Simulation summary

Formula	Theory	Remark	Result
gas-phase reaction WBr → W + Br	a collision-limit estimate on r2SCAN-D4//PBE0-D3(BJ)	not checked against measurements; a ground state's spin is unsure	log10 of an upper bound on the high-pressure rate constant in s⁻¹ (200 °C) -24.1; log10 of an upper bound on the high-pressure rate constant in s⁻¹ (300 °C) -17.5; log10 of an upper bound on the high-pressure rate constant in s⁻¹ (400 °C) -12.7
reaction CH3CO* + O* → CH2CO* + OH* on the Ni(111) surface	r2SCAN+rVV10//rev-vdW-DF2	not checked against measurements	reaction energy (each species adsorbed separately) 0.12 eV